cubic Y<sub>4</sub>Ir<sub>7</sub>Ge<sub>6</sub> in Im-3m was studied in DFT-r2SCAN, where its formation energy per atom equals -0.95 eV atom⁻¹.
The (100) surface of RbSr2TaO5 in Immm (8.0 Å film) was studied in DFT-HSE06, where its calculated smallest valence-to-conduction band gap at the same k-point equals 3.548 eV.
rhombohedral MgHf<sub>2</sub>C in R-3m was studied in r²SCAN-L (remark: doubtful: it includes the strain energy of another functional's geometry), where its formation energy per atom equals -0.56 eV atom⁻¹.
Within DFT-r2SCAN, the (010) face of orthorhombic Na<sub>2</sub>PtS<sub>2</sub> in Immm (thickness t = 9.9 Å) is found to have an average nearest-neighbor distance ⟨d<sub>NN</sub>⟩ of 2.537 angstrom, a film thickness (nucleus to nucleus) of 9.640 angstrom and a shortest interatomic distance of 2.336 angstrom.
A P-on-C substitution in Ta<sub>3</sub>AlC<sub>2</sub> MAX phase (1 of 16 replaced) was studied in r²SCAN+SOC (remark: doubtful: it includes the strain energy of another functional's geometry), where its substitution energy equals 2.56 eV.
Within SCAN+rVV10, an Ag-on-vanadium substitution in L12 VIr<sub>3</sub> (1 of 8 replaced) is found to have an electronic DOS in a window of about ±0.4 eV centered on the Fermi energy of 0.639 states/eV per atom.
orthorhombic Mg<sub>2</sub>Zn<sub>3</sub>SSe<sub>4</sub> in Imm2 was studied in PET-OMat-S (machine-learned potential), where its formation energy per atom equals -0.94 eV atom⁻¹.
The (100) face of tetragonal Pu<sub>2</sub>Pd<sub>2</sub>In in P4/mbm (thickness t = 3.7 Å) was studied in DFT-HSE06 (remark: not the ground state), where its work function Φ equals 2.88 eV.
The (110) surface of Ti5Mn4Co in P4/mmm (4.2 Å film) was studied in DFT-r2SCAN (remark: doubtful), where its specific surface energy equals 1.97 J/m^2.
Within DFT-PBEsol, P substituting for As in Sr2As in I4/mmm (1 in 10) is found to have a substitution energy of 0.22 eV.
The (010) surface of RaMg2S3 in Immm (7.8 Å film) was studied in DFT-HSE06, where its calculated smallest valence-to-conduction band gap at the same k-point equals 2.859 eV.
Within DFT-HSE06, orthorhombic CsRb<sub>3</sub>Pd<sub>2</sub>H<sub>4</sub> in Amm2 is found to have a θ<sub>D</sub> from the mean sound velocity of 149.9 K.